Simulation summary

Formula; System; Method; Remark; BE(Pd 3d5/2) relative to the Fermi edge with single-line experimental calibration [eV]; Pd 3d5/2 binding energy shift relative to the substrate peak [eV]; Pd 3d5/2 XPS shift due to initial-state effects, measured from the substrate's own peak [eV]; Core-hole screening contribution to the Pd 3d5/2 BE shift relative to the substrate signal [eV]
bare Pd(111); "surface Pd atom (bonded to 9 Pd, and to S of the adsorbate; 0.1 Å above the adsorbate-free surface's top heavy atom; one of 2 alike) beside intact adsorbed EtSH, coverage 0.95 per nm²"; r²SCAN ΔSCF on r²SCAN+rVV10 geometries; its lab check passed, but had no case like this; 335.37; 0.29; 0.07; 0.22